Calculated properties

* Cu (space group Fm-3m, No. 225), Mn-Cl pair (Mn on Cu's site and Cl on Cu's site), separated by 4.44 Å, their lattice sites by 4.37 Å, 2 host atoms adjacent to both, 108-site supercell: DFT-r2SCAN local magnetic moment on Mn 3.91 μB, local magnetic moment on Cl 0.00 μB
* Hf (space group P6_3/mmc, No. 194), substitutional manganese dopant (Mn(Hf)): DFT-r2SCAN local magnetic moment on Mn 3.97 μB, relaxation volume -6.1 Å³, shortest manganese-hafnium distance 3.09 Å
* Ti2CN (space group I4_1/amd, No. 141), manganese-on-titanium substitution (Mn(Ti)), ordered alloy: RPBE on r2SCAN geometries local magnetic moment on Mn 2.68 μB
* VN (space group P-6m2, No. 187), manganese-on-vanadium substitution (Mn(V)): optB86b-vdW on r2SCAN geometries local magnetic moment on Mn 0 μB
* Ru (space group P6_3/mmc, No. 194), solute Mn on the (0001) surface, manganese replacing a surface-layer ruthenium atom at the foot of a close-packed B step with a triangular microfacet, one solute per 8.1 Å of step, on unreconstructed vicinal (01-19) with terraces of mean width 10.5 Å separated by alternating A and B steps: r2SCAN+rVV10 on rescaled PBEsol geometries (remark: relaxed with another moment than this method's; this functional magnetizes the slab) local magnetic moment on Mn 3.2 μB